Simulation summary

When rock salt GaN with Be on 12.5% of the cation sites and Ge on 12.5% of the cation sites (stress-free, one quasi-random Ga36Be6Ge6N48 cell) is calculated with r2SCAN+rVV10, the average AIM (Bader) charge of Ga is 1.76 e, the average AIM (Bader) charge of Ge is 2.13 e, the average AIM (Bader) charge of Be is 1.73 e and the average AIM (Bader) charge of N is -1.80 e. When layered hexagonal (held flat) GaN with Mg on 16.7% of the cation sites and Hf on 16.7% of the cation sites (clamped to the wurtzite phase's (0001) plane at +2% biaxial strain, one quasi-random Ga32Mg8Hf8N48 cell) is calculated with r2SCAN+rVV10, the average AIM (Bader) charge of Ga is 1.68 e, the average AIM (Bader) charge of Mg is 1.70 e, the average AIM (Bader) charge of Hf is 2.35 e and the average AIM (Bader) charge of N is -1.80 e.